When a substitutional Li impurity at the Sr site (Li_Sr) in GaScSr2S5 (space group No. 36) (under growth conditions most conducive to the defect, on the 4a site at (0, 0.12, 0)) is calculated with r2SCAN with HSE06 band edges (remark: further charges may be stable), the E_form at the VBM (q = +1) is 0.72 eV and the E_form at the VBM (q = -1) is 2.08 eV.
We ran r²SCAN on Zn on Si's site next to a vacancy of Si in diamond cubic Si (space group Fd-3m) and found that its pair binding energy for Zn_Si (q = 0) + V_Si (q = 0) -> (Zn_Si-V_Si) (q = 0) (energy released on pairing) is 2.18 eV, its pair binding energy for Zn_Si (q = -1) + V_Si (q = 0) -> (Zn_Si-V_Si) (q = -1) (energy released on pairing) is 1.85 eV and its pair binding energy for Zn_Si (q = -2) + V_Si (q = 0) -> (Zn_Si-V_Si) (q = -2) (energy released on pairing) is 1.54 eV.